reaction SnCl₃(NiPr₂)(g) + e⁻ → SnCl₃⁺(g) + NiPr₂(g) + 2e⁻ by B2GP-PLYP-D3(BJ)//ωB97X-D3(BJ) (remark: not checked against measurements) => 0 K thermochemical threshold energy 11.29 eV
hexagonal BaAg₅ (space group P6/mmm, No. 191) by RPBE (remark: not checked against measurements) => electron-phonon coupling parameter 0.478, λ_tr (∥ a) 0.518, transport electron-phonon coupling constant λ_tr along c 0.525, logarithmic average phonon frequency ω_log 7.07 meV
gas-phase reaction BH2I → BHI + H by a collision-limit estimate on ωB97M-V//PBE0-D3(BJ) (remark: not checked against measurements) => upper bound on log10(k∞/s⁻¹) at 200 °C -31.5, upper bound on log10(k∞/s⁻¹) at 300 °C -23.1, upper bound on log10(k∞/s⁻¹) at 400 °C -17.1
a-InGaZnO₄ at a low density of 5.53 g/cm³, O atom (bonded to 2 Ga and 1 Zn at 1.83 to 1.99 Å), defect-free quenched configuration #4 by LAK on r2SCAN geometries (remark: such values missed their lab check; a learned potential made the glass) => electric quadrupole coupling constant C_Q of the O-17 nucleus 5.36 MHz
tetragonal WSi₂ (space group I4/mmm, No. 139), W-site Pt at a (110) planar stacking fault (SF), 1/4[1-11] translation across the fault plane by DFT-r2SCAN (remark: not checked against measurements) => segregation energy at the site closest to the fault plane (negative = bound) 0.334 eV, E_seg at the most stable site near the fault, negative for binding -0.385 eV
tetragonal MoSi₂ (space group I4/mmm, No. 139), self-supporting film (orientation (001), thickness 0.39 nm), slab of 3 atomic layers cleaved to leave Si 1.29 Å above the underlying Mo plane on each face by DFT-r2SCAN (remark: not checked against measurements; the relaxation wasn't fully converged; magnetic here, unlike the bulk, perhaps spuriously) => formation energy per atom relative to the parent bulk crystal at 0 K 1.042 eV atom⁻¹, excess energy per unit nominal surface area at 0 K 2.44 J/m2
C on B's site beside an adatom of H in free-standing monolayer h-BN by rev-vdW-DF2 (remark: a lower bound, as the guest's own compounds aren't counted; not checked against measurements) => neutral-defect formation energy (boron-rich, C from graphite, H from gaseous H₂) 3.09 eV, neutral-defect formation energy (nitrogen-rich, C from graphite, H from gaseous H₂) 0.54 eV
gas-phase reaction SiH3N(C(CH3)(NCH(CH3)2))(CH(CH3)2) → SiHN(C(CH3)(NCH(CH3)2))(CH(CH3)2) + H2 by transition-state theory on PBE0-D3(BJ) with Lindemann falloff (remark: the same calculation in ωB97M-V missed its lab check on main-group rates) => log10 k (s⁻¹) at 300 °C in 100 Pa N₂ -6.4